Calculated properties

| compound | symmetry | system | functional | remark | result |
|---|---|---|---|---|---|
| Pd2TeSeO6 | Cm | - | r2SCAN+rVV10 | - | highest zone-centre vibration of the computed cell 792.0 cm⁻¹ |
| (11-20)-oriented CsCrSe2 surface | R-3m | thickness t = 9.6 Å | r2SCAN+rVV10 | doubtful: it includes the strain energy of another functional's geometry | surface energy 0.5 J/m2 |
| CoNi3Cu2 | P4mm | - | DFT (PBEsol) | - | bulk modulus 208 GPa |
| Mo3GaSe3 | P63/m | Al_{Ga}, 1/4 substitution | r2SCAN+rVV10 | - | substitution energy 0.7 eV |
| LaCu3Ga4 | P4/mmm | neutral H_{i}, supercell of 32 atoms | HSEsol | - | density of states within about 0.4 eV of the Fermi level 0.355 states/eV per atom |
| (110)-oriented RuWO5 surface | Pmma | thickness t = 4.0 Å | DFT-LDA | doubtful | work function 5.5 eV |
| YSc4AlN6 | P2/m | Sr substituting for Y, 1 in 4 | WC | - | theoretical widest gap near the Fermi level 0.331 eV; theoretical gap between filled and empty levels 0.000 eV |
| Ag3Al4 | R3m | - | r2SCAN meta-GGA | - | lattice constant a 2.920 Å; lattice constant c 46.76 Å |